Calculated properties

Q: What does r²SCAN give for BeNi2 in I4/mmm?
A: The volume per atom is 9.2 Å^3/atom.

Task: estimate the r²SCAN result for Bi2TiO5 in Pnma.
Answer: volume per atom 15.2 Å^3/atom